First-principles data

Q: What does LAK on r2SCAN geometries give for an O atom (bonded to 1 In and 2 Zn; 3.98 Å from the defect) at interstitial H (charge +1; as a hydroxyl; nearest metals In at 2.6 Å, In at 2.6 Å, In at 2.8 Å, Ga at 3.3 Å and In at 3.3 Å) in amorphous InGaZnO4 (remark: such values missed their lab check; a learned potential made the glass)?
A: The C_Q(¹⁷O) is 4.57 MHz.

Q: What does r2SCAN give for an O atom (bonded to 1 In and 2 Zn; 3.05 Å from the defect) at an O vacancy (charge +2; the missing O was bonded to 1 In, 1 Ga and 1 Zn; nearest metals Zn at 2.4 Å, In at 2.9 Å, Ga at 3.2 Å, Ga at 3.3 Å and Ga at 3.4 Å) in a-In–Ga–Zn–O with cation ratio In:Ga:Zn = 1:3:2 (remark: such values missed their lab check; a learned potential made the glass)?
A: The C_Q(¹⁷O) is 4.40 MHz and the η_Q is 0.77.

Task: estimate the r2SCAN result for an O atom (bonded to 4 In; to 3 In without the defect; 3.53 Å from the defect) at interstitial H (charge -1; as a hydroxyl; nearest metals In at 2.8 Å, In at 2.8 Å, In at 2.9 Å, In at 3.0 Å and In at 3.1 Å) in a-In–Ga–Zn–O with cation ratio In:Ga:Zn = 2:1:1 (remark: such values missed their lab check; a learned potential made the glass; it may ionize in a larger cell; metals trap two of the electrons, and in HSE06 such forms are almost never as stable as charge +1; includes a lasting rearrangement of the glass).
Answer: C_Q(¹⁷O) 2.49 MHz and η_Q 0.73